compound  symmetry  method  result  lab value
cubic LiPt2Ga  Fm-3m  PBE, from the Fermi surface  direction-averaged plasma frequency 6.48 eV  -
BaSi2B2O8  P-3  r²SCAN, of the electrons alone, at long wavelengths  refr. index 1.629; n_max − n_min 0.018  BaSi2B2O8 (Pnma): refractive index = 1.649 (at 589 nm, least principal value)
γ-CuI  -  DFT (r2SCAN)  formation energy -0.19 eV per atom  formation enthalpy = -67.8 kJ/mol, or -0.351 eV/atom (298.15 K)
orthorhombic SrGa2HBr5  P212121  DFT (r2SCAN)  formation energy -1.21 eV per atom  -